First-principles data

* a-InGaZnO (In:Ga:Zn = 2:1:3), O atom (neighbours Zn at 1.92 Å (which has 4 O), Zn at 2.01 Å (5 O), In at 2.03 Å (6 O), In at 2.54 Å (5 O)), no defects, quench #4, broadening = 1 eV, energy calibrated to expt. ZnO peak: r2SCAN with a full core hole (remark: such values missed their lab check; a learned potential made the glass) leading-edge position of the O K-edge XAS at σ_abs = 0.25 Mb 531.51 eV, O K-edge XAS centroid (528–548 eV) 538.51 eV, location of the 1st of 2 maxima in the O K-edge absorption cross-section 533.4 eV, O K-edge photoabsorption peak location (no. 2 of 2) 537.2 eV
* non-crystalline InGaZnO4 formed by cooling at 3 kelvin per picosecond, O atom (neighbours Ga at 1.88 Å (which has 4 O), Ga at 1.88 Å (5 O), In at 2.07 Å (5 O); 3.93 Å from the defect) at an O vacancy (charge 0; the missing O was bonded to 2 In, 1 Ga and 1 Zn; nearest metals Zn at 1.5 Å, In at 1.9 Å, Ga at 2.1 Å, In at 3.0 Å and Ga at 3.6 Å), broadening = 1 eV, energy calibrated to expt. ZnO peak: r2SCAN with a full core hole (remark: such values missed their lab check; a learned potential made the glass; includes a lasting rearrangement of the glass) leading-edge position of the O K-edge XAS at σ_abs = 0.25 Mb 532.40 eV, O K-edge XAS centroid (528–548 eV) 538.64 eV, location of the 1st of 2 maxima in the O K-edge absorption cross-section 533.5 eV, O K-edge photoabsorption peak location (no. 2 of 2) 536.9 eV
* gallium zinc oxide (amorphous, 1 Ga per 2 Zn), O atom (neighbours Ga at 1.83 Å (which has 4 O), Ga at 1.89 Å (4 O), Zn at 1.93 Å (4 O)), no defects, quench #3, broadening = 1 eV, energy calibrated to expt. ZnO peak: LAK with a full core hole on r2SCAN geometries (remark: such values missed their lab check; a learned potential made the glass) leading-edge position of the O K-edge XAS at σ_abs = 0.25 Mb 532.26 eV, O K-edge XAS centroid (528–548 eV) 538.82 eV, location of the 1st of 3 maxima in the O K-edge absorption cross-section 535.1 eV, O K-edge photoabsorption peak location (no. 2 of 3) 536.9 eV, O K-edge XANES peak position (peak 3 of 3) 543.3 eV
* indium gallium oxide (amorphous, 3 In per 1 Ga), O atom (neighbours In at 2.09 Å (which has 5 O), In at 2.14 Å (6 O), In at 2.20 Å (6 O), In at 2.31 Å (6 O)), no defects, quench #8, broadening = 1 eV, energy calibrated to expt. ZnO peak: LAK with a full core hole on r2SCAN geometries (remark: such values missed their lab check; a learned potential made the glass) leading-edge position of the O K-edge XAS at σ_abs = 0.25 Mb 531.72 eV, O K-edge XAS centroid (528–548 eV) 538.18 eV, location of the 1st of 2 maxima in the O K-edge absorption cross-section 533.5 eV, O K-edge photoabsorption peak location (no. 2 of 2) 539.1 eV
* indium zinc oxide (amorphous, 2 In per 1 Zn), O atom (of a hydroxyl; neighbours Zn at 2.02 Å (which has 4 O), Zn at 2.13 Å (5 O), In at 2.24 Å (6 O); H at 0.982 Å; 0.98 Å from the defect) at interstitial H (charge +1; as a hydroxyl; nearest metals Zn at 2.3 Å, In at 2.6 Å, In at 2.6 Å, Zn at 2.6 Å and In at 2.9 Å), broadening = 1 eV, energy calibrated to expt. ZnO peak: r2SCAN with a full core hole (remark: such values missed their lab check; a learned potential made the glass) leading-edge position of the O K-edge XAS at σ_abs = 0.25 Mb 533.92 eV, O K-edge XAS centroid (528–548 eV) 539.13 eV, location of the 1st of 2 maxima in the O K-edge absorption cross-section 536.7 eV, O K-edge photoabsorption peak location (no. 2 of 2) 539.8 eV
* a-InGaZnO (In:Ga:Zn = 3:1:1), O atom (neighbours Ga at 1.98 Å (which has 4 O), In at 2.05 Å (4 O), In at 2.06 Å (5 O), Zn at 2.11 Å (4 O); 1.87 Å from the defect) at an O vacancy (charge +2; the missing O was bonded to 3 In and 1 Zn; nearest metals Zn at 2.1 Å, In at 2.3 Å, In at 2.4 Å, In at 2.6 Å and Ga at 3.8 Å), broadening = 1 eV, energy calibrated to expt. ZnO peak: r2SCAN with a full core hole (remark: such values missed their lab check; a learned potential made the glass) leading-edge position of the O K-edge XAS at σ_abs = 0.25 Mb 532.29 eV, O K-edge XAS centroid (528–548 eV) 538.44 eV, location of the 1st of 2 maxima in the O K-edge absorption cross-section 535.5 eV, O K-edge photoabsorption peak location (no. 2 of 2) 537.6 eV
* amorphous In-Zn oxide (In:Zn = 1:2), O atom (of a hydroxyl; neighbours Zn at 2.00 Å (which has 4 O), In at 2.17 Å (6 O), In at 2.24 Å (6 O); H at 1.020 Å; 1.02 Å from the defect) at interstitial H (charge +1; as a hydroxyl; nearest metals Zn at 2.3 Å, Zn at 2.4 Å, In at 2.4 Å, Zn at 2.4 Å and In at 2.8 Å), 1 eV broadening, energy scale calibrated to ZnO's measured peak: r2SCAN with a full core hole (remark: such values missed their lab check; a learned potential made the glass) leading-edge position of the O K-edge XAS at σ_abs = 0.25 Mb 533.31 eV, O K-edge XAS centroid (528–548 eV) 539.55 eV, location of the 1st of 2 maxima in the O K-edge absorption cross-section 535.0 eV, O K-edge photoabsorption peak location (no. 2 of 2) 539.8 eV
* a-InGaZnO (In:Ga:Zn = 2:2:1), mean spectrum of 8 random O atoms, no defects, quench #7, broadening = 1 eV, energy calibrated to expt. ZnO peak: LAK with a full core hole on r2SCAN geometries (remark: such values missed their lab check; a learned potential made the glass) leading-edge position of the O K-edge XAS at σ_abs = 0.25 Mb 532.14 eV, O K-edge XAS centroid (528–548 eV) 538.56 eV, location of the 1st of 2 maxima in the O K-edge absorption cross-section 534.4 eV, O K-edge photoabsorption peak location (no. 2 of 2) 537.1 eV
* a-InGaZnO (In:Ga:Zn = 2:3:1), O atom (neighbours Ga at 1.80 Å (which has 4 O), Ga at 1.85 Å (4 O), In at 2.28 Å (5 O); 3.38 Å from the defect) at an O vacancy (charge +2; the missing O was bonded to 1 In and 2 Ga; nearest metals Ga at 2.4 Å, In at 2.5 Å, Ga at 3.4 Å, In at 3.4 Å and Ga at 3.4 Å), broadening = 1 eV, energy calibrated to expt. ZnO peak: r2SCAN with half a core hole (remark: such values missed their lab check; a learned potential made the glass; includes a lasting rearrangement of the glass) leading-edge position of the O K-edge XAS at σ_abs = 0.25 Mb 532.07 eV, O K-edge XAS centroid (528–548 eV) 539.02 eV, location of the 1st of 3 maxima in the O K-edge absorption cross-section 533.9 eV, O K-edge photoabsorption peak location (no. 2 of 3) 539.3 eV, O K-edge XANES peak position (peak 3 of 3) 545.0 eV
* a-InGaZnO (In:Ga:Zn = 3:2:1), O atom (neighbours Ga at 1.83 Å (which has 4 O), In at 2.07 Å (5 O), In at 2.17 Å (6 O)), no defects, quench #1, broadening = 1 eV, energy calibrated to expt. ZnO peak: r2SCAN with half a core hole (remark: such values missed their lab check; a learned potential made the glass) leading-edge position of the O K-edge XAS at σ_abs = 0.25 Mb 531.78 eV, O K-edge XAS centroid (528–548 eV) 538.71 eV, location of the 1st of 3 maxima in the O K-edge absorption cross-section 534.8 eV, O K-edge photoabsorption peak location (no. 2 of 3) 537.6 eV, O K-edge XANES peak position (peak 3 of 3) 541.9 eV
* a-InGaZnO (In:Ga:Zn = 1:3:6), O atom (neighbours Ga at 1.82 Å (which has 4 O), Zn at 2.00 Å (5 O), Zn at 2.01 Å (4 O), Zn at 2.41 Å (5 O)), no defects, quench #8, broadening = 1 eV, energy calibrated to expt. ZnO peak: r2SCAN with half a core hole (remark: such values missed their lab check; a learned potential made the glass) leading-edge position of the O K-edge XAS at σ_abs = 0.25 Mb 532.17 eV, O K-edge XAS centroid (528–548 eV) 539.05 eV, location of the 1st of 4 maxima in the O K-edge absorption cross-section 534.6 eV, O K-edge photoabsorption peak location (no. 2 of 4) 538.2 eV, O K-edge XANES peak position (peak 3 of 4) 543.0 eV, oxygen K-edge absorption peak energy (4th of 4 peaks) 545.5 eV
* amorphous Ga-Zn oxide (Ga:Zn = 2:1), O atom (neighbours Ga at 1.85 Å (which has 4 O), Ga at 1.92 Å (4 O), Zn at 1.95 Å (3 O); 1.98 Å from the defect) at an O vacancy (charge +2; the missing O was bonded to 2 Ga and 1 Zn; nearest metals Ga at 2.3 Å, Zn at 2.3 Å, Ga at 2.4 Å, Ga at 3.1 Å and Ga at 3.4 Å), 1 eV broadening, energy scale calibrated to ZnO's measured peak: r2SCAN with a full core hole (remark: such values missed their lab check; a learned potential made the glass) leading-edge position of the O K-edge XAS at σ_abs = 0.25 Mb 532.52 eV, O K-edge XAS centroid (528–548 eV) 538.50 eV, location of the 1st of 3 maxima in the O K-edge absorption cross-section 534.2 eV, O K-edge photoabsorption peak location (no. 2 of 3) 536.9 eV, O K-edge XANES peak position (peak 3 of 3) 539.4 eV
* a-InGaZnO (In:Ga:Zn = 2:1:2), O atom (neighbours Zn at 1.91 Å (which has 4 O), Zn at 1.91 Å (4 O), In at 2.07 Å (6 O)), no defects, quench #7, broadening = 1 eV, energy calibrated to expt. ZnO peak: r2SCAN with a full core hole (remark: such values missed their lab check; a learned potential made the glass) leading-edge position of the O K-edge XAS at σ_abs = 0.25 Mb 531.42 eV, O K-edge XAS centroid (528–548 eV) 538.29 eV, location of the 1st of 2 maxima in the O K-edge absorption cross-section 534.4 eV, O K-edge photoabsorption peak location (no. 2 of 2) 546.5 eV
* a-InGaZnO (In:Ga:Zn = 1:4:1), O atom (neighbours Ga at 1.87 Å (which has 4 O), Ga at 1.91 Å (6 O), In at 2.02 Å (4 O)), no defects, quench #6, broadening = 1 eV, energy calibrated to expt. ZnO peak: r2SCAN with half a core hole (remark: such values missed their lab check; a learned potential made the glass) leading-edge position of the O K-edge XAS at σ_abs = 0.25 Mb 531.68 eV, O K-edge XAS centroid (528–548 eV) 539.49 eV, location of the 1st of 4 maxima in the O K-edge absorption cross-section 535.4 eV, O K-edge photoabsorption peak location (no. 2 of 4) 537.9 eV, O K-edge XANES peak position (peak 3 of 4) 541.4 eV, oxygen K-edge absorption peak energy (4th of 4 peaks) 543.3 eV
* indium zinc oxide (amorphous, 1 In per 5 Zn), O atom (neighbours Zn at 1.95 Å (which has 4 O), Zn at 1.96 Å (4 O), Zn at 1.98 Å (4 O), Zn at 2.04 Å (4 O)), no defects, quench #1, broadening = 1 eV, energy calibrated to expt. ZnO peak: r2SCAN with half a core hole (remark: such values missed their lab check; a learned potential made the glass) leading-edge position of the O K-edge XAS at σ_abs = 0.25 Mb 532.04 eV, O K-edge XAS centroid (528–548 eV) 538.72 eV, location of the 1st of 2 maxima in the O K-edge absorption cross-section 535.0 eV, O K-edge photoabsorption peak location (no. 2 of 2) 544.2 eV
* indium zinc oxide (amorphous, 1 In per 3 Zn), O atom (neighbours Zn at 1.94 Å (which has 4 O), Zn at 1.96 Å (4 O), In at 2.10 Å (5 O), Zn at 2.15 Å (4 O)), no defects, quench #6, broadening = 1 eV, energy calibrated to expt. ZnO peak: r2SCAN with a full core hole (remark: such values missed their lab check; a learned potential made the glass) leading-edge position of the O K-edge XAS at σ_abs = 0.25 Mb 531.87 eV, O K-edge XAS centroid (528–548 eV) 538.52 eV, location of the 1st of 3 maxima in the O K-edge absorption cross-section 534.9 eV, O K-edge photoabsorption peak location (no. 2 of 3) 537.1 eV, O K-edge XANES peak position (peak 3 of 3) 541.0 eV